DFT results

- K2NiF6 in P-3m1: DFT-r2SCAN volume 14 Å³ per atom
- PtAu4 in I4/mmm: DFT-r2SCAN volume 17 Å³ per atom
- TiPt6Sn in P4/mmm, non-spin-polarized: DFT-r2SCAN volume 16 Å³ per atom
- Na3BiSe3 in R3c: r2SCAN+rVV10 volume 25 Å³ per atom